DFT results

optB88-vdW gives Ta2W2S5Se3 (No. 8) (+1.5% biaxial strain in the (100) plane) a cell volume per atom of 21 A^3/atom.
GFN1-xTB (tight binding) gives Ge7Si5 (No. 156) (+1.5% biaxial strain in the (10-10) plane) a cell volume per atom of 24 A^3/atom.
vdW-DF-C09 gives Sc2Ba2CuO6 (No. 139) a cell volume per atom of 14 A^3/atom.
HSE06@PBE gives a sheet of gallium(II) sulfide an electron affinity (EA) of 3.4 eV.
PET-OMAD-S (machine-learned potential) predicts that magnesium cobaltite (No. 59) (-2.4% biaxial strain in the (100) plane) has an E_strained − E_unstrained of 12.29 meV/atom and a direction-averaged in-plane stress σip (positive for tension) of -8.981 GPa.
SCAN gives Si5C3Ge2 (No. 156) a cell volume per atom of 14 A^3/atom.
DFT (PBEsol) predicts that NbAlN2 (P-6) has a theoretical bandgap of 0.0 eV.
DFT (PBE) predicts that GdErV2O8 (No. 119) (+3.6% shear strain between [110] and [001]) has a mean nearest-neighbour distance of 1.820 Å, a shortest O–neighbor distance in the first coordination shell of 1.711 Å and a maximum first-shell bond length around oxygen of 1.726 Å.